Crystal	Symmetry	System	measured	Method	Remark	Result
B1 lithium fluoride(110)	-	7.2-Å-thick slab	-	DFT (r2SCAN)	-	mean nearest-neighbour (NN) spacing 1.917 angstrom; slab thickness between the outermost nuclei 5.565 angstrom; shortest interatomic distance 1.877 angstrom
wurtzite CuCl	P63mc	-	CuCl (F-43m): band gap 3.3 eV	PW91	-	computed VBM–CBM gap 0.96 eV
GeSc2Se2Te2(100)	Imm2	5.7-Å-thick slab	-	HSE03	-	computed minimum vertical band gap 1.647 eV
Ni2CoSi6	P-3m1	Cu_Co center, substituted fraction x = 1/4	-	DFT (LDA)	doubtful: it includes the strain energy of another functional's geometry	substitution energy 2.62 eV
Ru3Pd(111)	Pm-3m	4.4-Å-thick slab	-	DFT-PBE	doubtful	electronic density of states near the Fermi level (within about 0.2 eV) 1.493 states/eV per atom
WSSe	P-3m1	isolated sheet, layer count 5	-	DFT-PBE	doubtful	electron affinity χ 3.53 eV
silver gallium oxide(11-20)	P3m1	7.7-Å-thick slab	-	DFT (LDA)	-	E_vac − E_VBM 6.22 eV
ordered Ge1.5Si1.5N4	P-6	-	-	PBE+D3(BJ)	-	computed largest eigenvalue gap in the neighborhood of the Fermi level 3.459 eV; computed E_LUMO − E_HOMO 3.459 eV